Calculated properties

rev-vdW-DF2 run on dissociation of adsorbed SiH4 into adsorbed SiH3 and H on O-covered, Si-terminated tetragonal MoSi2(112) (12.1 O nm⁻²), slab area 1.24 × 10⁻¹⁴ cm² per cell (remark: the layer has a lower arrangement that the search missed; the barrier may be too high, as the path starts above the reactants' lowest state; the surface itself rearranges; the layer rearranges into a higher form than its reference, and a lower one may exist; may include a further rebuilding of the surface) finished: Si-H distance in the transition state (breaking bond) = 1.96 Å, magnitude of the transition state's imaginary frequency (rigid slab) = 913 cm-1, net Bader charge on the adsorbate in the transition state = -0.31 e, zero-point correction to the forward barrier = -0.05 eV
rev-vdW-DF2 run on the reaction Si2H6* + Br* → SiH3SiH2* + HBr* on Si-terminated Mo3Si(110) finished: Si-H distance in the transition state (breaking bond) = 4.47 Å, H-Br distance in the transition state (forming bond) = 1.44 Å, magnitude of the transition state's imaginary frequency (rigid slab) = 123 cm-1, net Bader charge on the adsorbate in the transition state = -0.25 e, zero-point correction to the forward barrier = -0.04 eV